Relaxed structures from a DFT study of acetic acid adsorbed on zinc-blende ZnS(110), with one H2S for each top Zn, a third of them split into SH and H

They can include metastable forms and reference structures, such as a clean host or a free molecule. Learned potentials proposed many of the starting structures, and made any amorphous part.

A slab (C2H16O2S36Zn30), relaxed in r2SCAN+rVV10 with the first 24 atoms held:
86
Lattice="11.3905 0 0 0 10.7391 0 0 0 31" pbc="T T F"
S 1.895 3.932 5.009
S 5.694 3.935 5.002
S 9.492 3.94 5
S 1.895 9.301 5.009
S 5.688 9.309 5
S 9.487 9.304 5.002
Zn 0.001 4.998 5.58
Zn 3.793 4.993 5.576
Zn 7.592 4.996 5.572
Zn 3.789 10.368 5.58
Zn 7.589 10.366 5.572
Zn 11.387 10.363 5.576
Zn 5.689 2.686 6.943
Zn 9.492 2.686 6.937
Zn 5.689 8.055 6.937
Zn 9.491 8.056 6.943
Zn 1.89 2.691 6.958
Zn 1.901 8.06 6.958
S 3.791 1.343 7.074
S 7.591 1.341 7.067
S 11.386 1.336 7.069
S -0.001 6.712 7.073
S 3.794 6.706 7.069
S 7.59 6.71 7.067
S 1.896 4.001 8.928
S 5.702 4.015 8.899
S 9.49 4.001 8.916
S 1.883 9.378 8.919
S 5.691 9.364 8.914
S 9.49 9.356 8.927
Zn 3.787 5.352 8.981
Zn 7.61 5.363 8.97
Zn 11.387 5.355 8.985
Zn 3.799 10.715 8.978
Zn 7.595 10.715 8.974
Zn 11.365 10.73 8.975
Zn 5.696 2.608 10.729
S 3.786 1.336 10.847
S 11.375 1.375 10.825
S 7.589 6.721 10.841
Zn 1.893 7.984 10.769
S 7.605 1.311 10.87
Zn 1.902 2.736 10.893
Zn 9.465 2.733 10.872
S 3.799 6.696 10.866
S 11.386 6.668 10.898
Zn 5.683 8.097 10.873
Zn 9.511 8.072 10.877
S 5.637 4.127 12.567
S 1.951 9.552 12.568
Zn 11.254 10.714 12.631
Zn 11.373 5.158 12.692
Zn 7.701 5.331 12.665
Zn 7.653 10.556 12.665
Zn 4.013 0.114 12.814
Zn 3.564 5.398 12.791
S 5.729 9.321 12.814
S 1.872 3.888 12.87
S 9.446 3.909 12.855
S 9.536 9.255 12.851
H 5.535 3.284 13.621
H 1.937 8.823 13.703
H 6.935 7.803 14
H 8.232 2.299 14.149
H 4.328 7.712 14.102
H 10.838 7.654 14.244
H 1 2.078 14.282
H 6.399 1.544 14.62
S 7.716 1.167 14.712
S 11.347 1.284 14.655
S 4.024 1.401 14.699
S 3.749 6.651 14.713
S 7.462 6.713 14.652
H 1.245 6.887 14.717
S 11.331 6.494 14.756
H 6.201 6.291 14.96
H 0.725 0.32 15.252
H 4.544 0.416 15.456
O 1.505 9.459 15.823
H 3.246 8.03 16.354
C 2.243 9.58 16.791
O 3.216 8.724 17.06
H 2.517 0.873 17.252
C 2.154 10.714 17.76
H 1.111 0.144 18.026
H 2.754 10.536 18.648

A slab (C2H16O2S36Zn30), relaxed in r2SCAN+rVV10 with the first 24 atoms held:
86
Lattice="11.3905 0 0 0 10.7391 0 0 0 31" pbc="T T F"
S 1.895 3.932 5.009
S 5.694 3.935 5.002
S 9.492 3.94 5
S 1.895 9.301 5.009
S 5.688 9.309 5
S 9.487 9.304 5.002
Zn 0.001 4.998 5.58
Zn 3.793 4.993 5.576
Zn 7.592 4.996 5.572
Zn 3.789 10.368 5.58
Zn 7.589 10.366 5.572
Zn 11.387 10.363 5.576
Zn 5.689 2.686 6.943
Zn 9.492 2.686 6.937
Zn 5.689 8.055 6.937
Zn 9.491 8.056 6.943
Zn 1.89 2.691 6.958
Zn 1.901 8.06 6.958
S 3.791 1.343 7.074
S 7.591 1.341 7.067
S 11.386 1.336 7.069
S -0.001 6.712 7.073
S 3.794 6.706 7.069
S 7.59 6.71 7.067
S 1.895 4.001 8.925
S 5.706 4.013 8.902
S 9.49 3.997 8.918
S 1.883 9.38 8.916
S 5.691 9.367 8.913
S 9.489 9.362 8.925
Zn 3.789 5.347 8.977
Zn 7.613 5.366 8.973
Zn 11.384 5.352 8.98
Zn 3.798 10.718 8.98
Zn 7.594 10.717 8.973
Zn 11.365 10.736 8.982
Zn 5.694 2.604 10.731
S 11.378 1.364 10.844
S 7.597 6.727 10.843
Zn 1.894 7.971 10.754
S 3.782 1.335 10.855
S 7.604 1.312 10.87
Zn 1.894 2.735 10.888
Zn 9.47 2.726 10.873
S 3.807 6.697 10.857
S 11.374 6.68 10.88
Zn 5.689 8.098 10.87
Zn 9.511 8.096 10.886
S 5.63 4.128 12.566
S 1.961 9.515 12.559
Zn 11.354 5.189 12.673
Zn 7.697 5.332 12.665
Zn 7.659 10.556 12.66
Zn 11.298 10.707 12.675
Zn 4.003 0.085 12.805
S 1.86 3.927 12.841
Zn 3.564 5.426 12.795
S 5.738 9.319 12.812
S 9.442 3.908 12.852
S 9.549 9.275 12.863
H 5.542 3.305 13.633
H 1.927 8.804 13.707
H 0.491 2.468 14.043
H 6.96 7.799 14.007
H 4.352 7.712 14.117
H 8.183 2.305 14.161
H 10.805 7.644 14.305
S 7.697 1.161 14.725
S 0.167 1.303 14.672
S 3.934 1.329 14.725
H 6.378 1.519 14.658
S 3.777 6.648 14.725
S 7.465 6.701 14.658
H 1.493 1.025 14.845
S 11.3 6.463 14.761
H 1.204 6.876 14.758
H 6.192 6.299 14.954
H 4.398 0.317 15.483
O 1.274 9.289 15.725
H 3.155 8.071 16.309
C 1.954 9.481 16.716
O 3.03 8.753 17.012
H 2.307 0.693 17.428
H 0.655 0.117 17.688
C 1.702 10.566 17.713
H 2.004 10.261 18.713

A slab (C2H16O2S36Zn30), relaxed in r2SCAN+rVV10 with the first 24 atoms held:
86
Lattice="11.3905 0 0 0 10.7391 0 0 0 31" pbc="T T F"
S 1.895 3.932 5.009
S 5.694 3.935 5.002
S 9.492 3.94 5
S 1.895 9.301 5.009
S 5.688 9.309 5
S 9.487 9.304 5.002
Zn 0.001 4.998 5.58
Zn 3.793 4.993 5.576
Zn 7.592 4.996 5.572
Zn 3.789 10.368 5.58
Zn 7.589 10.366 5.572
Zn 11.387 10.363 5.576
Zn 5.689 2.686 6.943
Zn 9.492 2.686 6.937
Zn 5.689 8.055 6.937
Zn 9.491 8.056 6.943
Zn 1.89 2.691 6.958
Zn 1.901 8.06 6.958
S 3.791 1.343 7.074
S 7.591 1.341 7.067
S 11.386 1.336 7.069
S -0.001 6.712 7.073
S 3.794 6.706 7.069
S 7.59 6.71 7.067
S 1.892 3.998 8.93
S 5.708 4.011 8.906
S 9.489 3.99 8.922
S 1.883 9.385 8.905
S 5.688 9.366 8.917
S 9.49 9.367 8.926
Zn 3.79 5.341 8.972
Zn 7.614 5.365 8.971
Zn 11.38 5.352 8.986
Zn 3.8 10.721 8.979
Zn 7.588 10.718 8.975
Zn 11.365 10.737 8.979
Zn 1.889 7.961 10.722
S 3.785 1.343 10.849
S 11.388 1.36 10.847
Zn 5.692 2.625 10.758
S 3.8 6.693 10.846
S 7.601 6.748 10.825
S 7.59 1.306 10.877
Zn 9.466 2.71 10.876
Zn 1.899 2.751 10.908
S 11.374 6.663 10.9
Zn 5.678 8.097 10.876
Zn 9.522 8.094 10.882
S 1.96 9.493 12.547
S 5.623 4.184 12.565
Zn 7.713 5.339 12.627
Zn 11.348 5.13 12.692
Zn 7.622 10.554 12.671
Zn 11.296 10.704 12.661
Zn 3.998 0.075 12.778
S 9.422 3.884 12.85
Zn 3.525 5.429 12.791
S 5.715 9.299 12.837
S 1.855 3.889 12.885
S 9.537 9.293 12.862
H 2.064 8.639 13.594
H 5.631 3.442 13.689
H 6.725 7.62 14.127
H 8.165 2.319 14.215
H 10.665 7.621 14.151
H 4.367 7.686 14.272
S 7.598 6.695 14.63
S 7.666 1.157 14.73
S 0.218 1.275 14.689
H 1.612 1.321 14.686
S 3.834 1.351 14.679
H 6.361 1.549 14.707
S 11.2 6.51 14.739
S 3.475 6.753 14.67
H 1.097 6.95 14.678
H 6.648 5.878 15.166
H 0.19 0.191 15.489
H 4.11 0.311 15.489
O 6.091 4.153 15.839
H 4.152 5.396 16.232
C 5.281 3.943 16.73
O 4.216 4.7 16.939
H 6.241 2.192 17.465
H 4.472 2.249 17.727
C 5.396 2.825 17.716
H 5.532 3.246 18.715

A slab (C2H16O2S36Zn30), relaxed in r2SCAN+rVV10 with the first 24 atoms held:
86
Lattice="11.3905 0 0 0 10.7391 0 0 0 31" pbc="T T F"
S 1.895 3.932 5.009
S 5.694 3.935 5.002
S 9.492 3.94 5
S 1.895 9.301 5.009
S 5.688 9.309 5
S 9.487 9.304 5.002
Zn 0.001 4.998 5.58
Zn 3.793 4.993 5.576
Zn 7.592 4.996 5.572
Zn 3.789 10.368 5.58
Zn 7.589 10.366 5.572
Zn 11.387 10.363 5.576
Zn 5.689 2.686 6.943
Zn 9.492 2.686 6.937
Zn 5.689 8.055 6.937
Zn 9.491 8.056 6.943
Zn 1.89 2.691 6.958
Zn 1.901 8.06 6.958
S 3.791 1.343 7.074
S 7.591 1.341 7.067
S 11.386 1.336 7.069
S -0.001 6.712 7.073
S 3.794 6.706 7.069
S 7.59 6.71 7.067
S 1.894 4.009 8.913
S 5.706 4.017 8.901
S 9.492 3.999 8.919
S 1.881 9.382 8.913
S 5.694 9.363 8.915
S 9.486 9.357 8.928
Zn 3.791 5.353 8.981
Zn 7.615 5.369 8.977
Zn 11.383 5.362 8.992
Zn 3.802 10.711 8.974
Zn 7.594 10.718 8.975
Zn 11.359 10.731 8.978
Zn 5.69 2.614 10.734
Zn 1.89 7.974 10.745
S 3.782 1.333 10.844
S 11.381 1.36 10.838
S 7.601 1.32 10.868
Zn 1.895 2.738 10.861
Zn 9.472 2.73 10.875
S 3.802 6.699 10.861
S 7.6 6.727 10.853
S 11.379 6.67 10.908
Zn 5.688 8.093 10.872
Zn 9.52 8.092 10.892
S 5.615 4.14 12.567
S 1.954 9.512 12.581
Zn 11.281 0 12.689
Zn 11.36 5.168 12.726
Zn 7.689 5.325 12.673
Zn 7.654 10.57 12.661
Zn 4.008 0.075 12.777
S 1.868 3.906 12.814
Zn 3.546 5.449 12.825
S 5.741 9.321 12.814
S 9.436 3.902 12.86
S 9.545 9.291 12.86
H 5.541 3.308 13.628
H 2.032 8.665 13.633
H 6.9 7.782 14.018
H 0.742 2.47 14.052
H 8.234 2.305 14.166
H 10.908 7.657 14.168
H 4.265 7.755 14.155
H 6.41 1.558 14.646
S 7.717 1.169 14.725
S 0.123 1.389 14.651
S 3.958 1.358 14.682
S 3.63 6.705 14.721
S 7.406 6.686 14.672
S 11.278 6.5 14.777
H 1.225 6.786 14.781
H 1.333 0.909 15.027
H 6.139 6.27 14.957
H 4.425 0.397 15.5
O 1.413 4.247 16.077
H 3.392 3.055 16.162
O 3.432 3.709 16.892
C 2.306 4.435 16.875
H 3.139 6.16 17.785
C 2.301 5.482 17.945
H 1.365 6.032 17.918
H 2.438 5.013 18.92

A slab (C2H16O2S36Zn30), relaxed in r2SCAN+rVV10 with the first 24 atoms held:
86
Lattice="11.3905 0 0 0 10.7391 0 0 0 31" pbc="T T F"
S 1.895 3.932 5.009
S 5.694 3.935 5.002
S 9.492 3.94 5
S 1.895 9.301 5.009
S 5.688 9.309 5
S 9.487 9.304 5.002
Zn 0.001 4.998 5.58
Zn 3.793 4.993 5.576
Zn 7.592 4.996 5.572
Zn 3.789 10.368 5.58
Zn 7.589 10.366 5.572
Zn 11.387 10.363 5.576
Zn 5.689 2.686 6.943
Zn 9.492 2.686 6.937
Zn 5.689 8.055 6.937
Zn 9.491 8.056 6.943
Zn 1.89 2.691 6.958
Zn 1.901 8.06 6.958
S 3.791 1.343 7.074
S 7.591 1.341 7.067
S 11.386 1.336 7.069
S -0.001 6.712 7.073
S 3.794 6.706 7.069
S 7.59 6.71 7.067
S 1.888 4 8.931
S 5.706 4.021 8.896
S 9.491 3.99 8.934
S 1.886 9.383 8.909
S 5.686 9.358 8.916
S 9.495 9.357 8.934
Zn 7.593 10.701 8.948
Zn 3.786 5.344 8.976
Zn 7.618 5.366 8.974
Zn 11.377 5.356 8.989
Zn 3.802 10.721 8.979
Zn 11.366 10.737 8.984
Zn 5.697 2.631 10.739
Zn 1.905 7.954 10.725
S 3.788 1.346 10.846
S 7.594 1.318 10.809
S 7.598 6.746 10.836
S 11.389 1.357 10.858
Zn 9.469 2.705 10.897
Zn 1.901 2.752 10.908
S 3.805 6.666 10.87
S 11.377 6.675 10.901
Zn 5.665 8.084 10.873
Zn 9.519 8.1 10.907
S 1.951 9.479 12.548
S 5.641 4.139 12.59
Zn 7.691 5.342 12.642
Zn 7.595 10.543 12.559
Zn 11.387 5.164 12.701
Zn 11.292 10.713 12.685
Zn 3.982 0.077 12.773
S 5.705 9.309 12.824
S 1.863 3.88 12.889
S 9.448 3.936 12.857
Zn 3.532 5.425 12.851
S 9.51 9.318 12.888
H 5.713 3.287 13.632
H 2.075 8.624 13.594
O 7.641 1.304 13.953
H 6.743 7.719 14.045
H 4.261 7.737 14.185
H 10.813 7.66 14.166
S 7.538 6.754 14.621
S 0.267 1.265 14.691
H 1.692 1.286 14.681
S 3.748 1.33 14.681
H 8.867 3.028 14.742
S 3.532 6.733 14.719
H 1.228 6.895 14.696
S 11.293 6.528 14.75
C 7.974 1.42 15.132
H 6.494 6.081 15.17
H 0.228 0.186 15.498
H 3.965 0.293 15.512
O 8.615 2.486 15.549
H 8.174 10.197 15.858
H 4.662 3.459 15.958
H 6.613 0.193 16.169
C 7.686 0.388 16.164
S 5.44 4.272 16.703
H 6.275 3.265 17.011
H 8.031 0.685 17.15

A slab (H12S36Zn30), relaxed in r2SCAN+rVV10 with the first 24 atoms held:
78
Lattice="11.3905 0 0 0 10.7391 0 0 0 27" pbc="T T F"
S 1.895 3.932 5.009
S 5.694 3.935 5.002
S 9.492 3.94 5
S 1.895 9.301 5.009
S 5.688 9.309 5
S 9.487 9.304 5.002
Zn 0.001 4.998 5.58
Zn 3.793 4.993 5.576
Zn 7.592 4.996 5.572
Zn 3.789 10.368 5.58
Zn 7.589 10.366 5.572
Zn 11.387 10.363 5.576
Zn 5.689 2.686 6.943
Zn 9.492 2.686 6.937
Zn 5.689 8.055 6.937
Zn 9.491 8.056 6.943
Zn 1.89 2.691 6.958
Zn 1.901 8.06 6.958
S 3.791 1.343 7.074
S 7.591 1.341 7.067
S 11.386 1.336 7.069
S -0.001 6.712 7.073
S 3.794 6.706 7.069
S 7.59 6.71 7.067
S 1.894 4.002 8.923
S 5.707 4.013 8.902
S 9.492 3.995 8.921
S 1.882 9.386 8.909
S 5.692 9.366 8.912
S 9.486 9.362 8.927
Zn 3.79 5.347 8.978
Zn 7.615 5.366 8.976
Zn 11.383 5.355 8.983
Zn 3.801 10.717 8.979
Zn 7.592 10.72 8.976
Zn 11.361 10.735 8.981
Zn 5.689 2.611 10.738
Zn 1.899 7.978 10.738
S 11.381 1.358 10.848
S 7.599 6.725 10.848
S 3.782 1.332 10.854
S 7.601 1.316 10.873
Zn 1.896 2.734 10.88
Zn 9.469 2.727 10.88
S 3.803 6.695 10.856
S 11.378 6.683 10.884
Zn 5.687 8.092 10.866
Zn 9.512 8.095 10.888
S 5.608 4.137 12.572
S 1.972 9.508 12.57
Zn 11.343 5.185 12.679
Zn 7.678 5.329 12.674
Zn 7.655 10.563 12.668
Zn 11.298 10.714 12.685
Zn 4.027 0.093 12.81
S 1.852 3.928 12.83
Zn 3.552 5.459 12.827
S 5.744 9.313 12.807
S 9.432 3.911 12.859
S 9.551 9.282 12.865
H 5.524 3.307 13.635
H 2.042 8.663 13.623
H 0.714 2.446 13.995
H 6.875 7.788 14.003
H 8.176 2.306 14.17
H 10.834 7.661 14.198
H 4.249 7.756 14.167
S 7.69 1.16 14.728
S 0.193 1.352 14.657
S 3.953 1.363 14.702
H 6.368 1.516 14.656
S 3.616 6.703 14.729
S 7.401 6.699 14.663
H 1.232 6.853 14.713
S 11.296 6.505 14.75
H 1.466 0.955 14.945
H 6.141 6.275 14.966
H 4.393 0.37 15.497
